{"compound": "WAlO₄", "space_group": "C2/m", "system": "vanadium-for-W substitution, site fraction 1/6", "method": "GGA-PBEsol", "net spin moment of the cell [μB]": 1, "largest spin moment on one atom [μB]": 0.678}
{"compound": "ThTa2O7", "space_group": "P-1", "system": "neutral O vacancy (site 4 of 7), 40-atom cell", "method": "GGA-PBEsol", "remark": "doubtful: it relaxed to a cell whose proportions differ from the given one's by over 8%", "net spin moment of the cell [μB]": 0.667, "largest spin moment on one atom [μB]": 0.073}
{"compound": "Sc₂V₂O₇", "space_group": "C2/m", "system": "Ti-for-Sc substitution, site fraction 1/6", "method": "mBEEF", "net spin moment of the cell [μB]": 7.001, "largest spin moment on one atom [μB]": 1.306}
{"compound": "CaSc₄NiO₈", "space_group": "R3m", "system": "F-for-O substitution (next to 1 Ni and 3 Sc), site fraction 1/16", "method": "r²SCAN", "net spin moment of the cell [μB]": 3, "largest spin moment on one atom [μB]": 1.665}
{"compound": "Ca₃ZnO₄", "space_group": "Pmn2₁", "system": "N-for-O substitution (site 3 of 3), site fraction 1/16", "method": "r²SCAN+D4", "net spin moment of the cell [μB]": 1, "largest spin moment on one atom [μB]": 0.693}
{"compound": "ε-FeSi", "space_group": "P213", "system": "Ge substituting for Fe, 1 in 16", "method": "PBEsol+SOC", "net spin moment of the cell [μB]": 2.002, "largest spin moment on one atom [μB]": 0.417, "largest orbital moment on one atom, in size [μB]": 0.009}
{"compound": "Sr₃In₂As₄", "space_group": "C2/m", "system": "neutral Sr monovacancy (5-fold site), calculated in a cell of 27 atoms", "method": "r²SCAN", "remark": "doubtful", "net spin moment of the cell [μB]": 0.429, "largest spin moment on one atom [μB]": 0.134}
{"compound": "CaWO₄ (calcium tungstate)", "space_group": "I4₁/a", "system": "Ru-for-Ca substitution, 10% Ru-doped", "method": "GGA-PBEsol", "net spin moment of the cell [μB]": 4, "largest spin moment on one atom [μB]": 3.000}
{"compound": "ZrSn₃S₆Se₂", "space_group": "P3m1", "system": "P-for-S substitution (site 4 of 6), site fraction 1/18", "method": "r²SCAN+rVV10", "net spin moment of the cell [μB]": 1, "largest spin moment on one atom [μB]": 0.450}
{"compound": "BaScAgS₂Se", "space_group": "Cmcm", "system": "Co-for-Ag substitution, site fraction 1/6", "method": "r²SCAN", "net spin moment of the cell [μB]": 2, "largest spin moment on one atom [μB]": 1.863}
{"compound": "galena (PbS)", "space_group": "Fm-3m", "system": "Ta substituting for Pb, 1 in 16", "method": "LAK", "remark": "doubtful: the moment doesn't fit the electron count, so bands are partly filled on this k-mesh", "net spin moment of the cell [μB]": 1.759, "largest spin moment on one atom [μB]": 1.125}
{"compound": "Ca₂SnO₄ (calcium orthostannate)", "space_group": "Pbam", "system": "Ir-for-Sn substitution, site fraction 1/4", "method": "GGA-PBEsol", "net spin moment of the cell [μB]": 1, "largest spin moment on one atom [μB]": 0.524}
{"compound": "SnSi15", "space_group": "Cm", "system": "neutral Si vacancy (site 11 of 15), 48-atom cell", "method": "GGA-PBEsol", "remark": "doubtful", "net spin moment of the cell [μB]": 0.005}
{"compound": "RbMgCl₃ (rubidium magnesium chloride)", "space_group": "P6₃/mmc", "system": "neutral Rb monovacancy (site 2 of 2), calculated in a cell of 40 atoms", "method": "MVS", "remark": "doubtful: the moment doesn't fit the electron count, so bands are partly filled on this k-mesh", "net spin moment of the cell [μB]": 0.875, "largest spin moment on one atom [μB]": 0.147}
{"compound": "Co₃Se₄O₁₀Cl₂", "space_group": "C2/m", "system": "In-for-Co substitution (site 1 of 2), site fraction 1/6", "method": "GGA-PBEsol", "net spin moment of the cell [μB]": 14, "largest spin moment on one atom [μB]": 2.451}
{"compound": "Ba₂ZnAs₂", "space_group": "C2/c", "system": "Au-for-Zn substitution, site fraction 1/6", "method": "LDA", "remark": "doubtful", "net spin moment of the cell [μB]": 0.001, "largest spin moment on one atom [μB]": 0.000}
{"compound": "TiMnRhSn", "space_group": "F4̄3m", "system": "neutral Rh-on-Mn antisite defect, calculated in a cell of 32 atoms", "method": "r²SCAN", "remark": "doubtful: the moment doesn't fit the electron count, so bands are partly filled on this k-mesh", "net spin moment of the cell [μB]": 15.48, "largest spin moment on one atom [μB]": 2.972}
{"compound": "HfVF₆", "space_group": "Fm3̄m", "system": "Ti-for-vanadium substitution, site fraction 1/4", "method": "r²SCAN+rVV10", "net spin moment of the cell [μB]": 11, "largest spin moment on one atom [μB]": 2.410}
{"compound": "Ca₄AsS₂Cl", "space_group": "I4/mmm", "system": "Si-for-As substitution, site fraction 1/4", "method": "GGA-PBEsol", "net spin moment of the cell [μB]": 0.949, "largest spin moment on one atom [μB]": 0.388}
{"compound": "LaY4LuO9", "space_group": "Cm", "system": "N substituting for O (next to 2 La and 3 Y), 1 in 27", "method": "r²SCAN", "net spin moment of the cell [μB]": 1, "largest spin moment on one atom [μB]": 0.778}
{"compound": "CsCaMnCl6", "space_group": "C2", "system": "O substituting for Cl (site 1 of 3), 1 in 18", "method": "PBEsol+SOC", "net spin moment of the cell [μB]": 11, "largest spin moment on one atom [μB]": 3.667, "largest orbital moment on one atom, in size [μB]": 0.016}
{"compound": "LaIn₂BiTe₄", "space_group": "P2/m", "system": "Ti-for-Bi substitution, site fraction 1/4", "method": "r²SCAN", "net spin moment of the cell [μB]": 1, "largest spin moment on one atom [μB]": 1.043}
{"compound": "ordered HfS₀.₅Se₁.₂₅Te₀.₂₅", "space_group": "Pm", "system": "Br-for-Se substitution (site 5 of 5), site fraction 1/10", "method": "r²SCAN+rVV10", "remark": "doubtful", "net spin moment of the cell [μB]": 0.048, "largest spin moment on one atom [μB]": 0.015}
{"compound": "CsBiO2", "space_group": "C2/c", "system": "Pb substituting for Bi, 1 in 8", "method": "r²SCAN", "net spin moment of the cell [μB]": 1, "largest spin moment on one atom [μB]": 0.181}
{"compound": "6H-perovskite NaBa₃Ru₂O₉", "system": "Sb-for-Ru substitution, site fraction 1/4", "method": "vdW-DF2", "remark": "not the ground state", "net spin moment of the cell [μB]": 5.099, "largest spin moment on one atom [μB]": 1.457}
{"compound": "Rb₃FeO₃", "space_group": "C2/m", "system": "Mg-for-Fe substitution, site fraction 1/6", "method": "r²SCAN+rVV10", "net spin moment of the cell [μB]": 4, "largest spin moment on one atom [μB]": 3.685}
{"compound": "La2Zr2O7", "space_group": "Fd-3m", "system": "Ca substituting for Zr, 1 in 8", "method": "GGA-PBEsol", "net spin moment of the cell [μB]": 1.995, "largest spin moment on one atom [μB]": 0.202}
{"compound": "alpha-Y₂NCl₃", "system": "neutral N monovacancy, calculated in a cell of 24 atoms", "method": "LDA", "net spin moment of the cell [μB]": 1, "largest spin moment on one atom [μB]": 0.315}
{"compound": "ordered In₀.₂₅Ga₀.₇₅N", "space_group": "Pmm2", "system": "C-for-N substitution (next to 2 Ga and 2 In), site fraction 1/16", "method": "rMS-RPBEl", "net spin moment of the cell [μB]": 1, "largest spin moment on one atom [μB]": 0.273}
{"compound": "La₃CuGeS₇", "space_group": "P6₃", "system": "P-for-S substitution (site 2 of 3), site fraction 1/14", "method": "LDA", "remark": "doubtful: the moment doesn't fit the electron count, so bands are partly filled on this k-mesh", "net spin moment of the cell [μB]": 0.731, "largest spin moment on one atom [μB]": 0.347}
{"compound": "cubic scandium oxide", "system": "W-for-Sc substitution (site 1 of 2), site fraction 1/16", "method": "GGA-PBEsol", "net spin moment of the cell [μB]": 3}
{"compound": "H₂CuSe₂O₆", "space_group": "P2₁/c", "system": "Ag-for-Cu substitution, site fraction 1/4", "method": "r²SCAN", "remark": "not the ground state; doubtful: the cells may be in different spin or electronic states, so their differences needn't come from the stated change", "net spin moment of the cell [μB]": 2}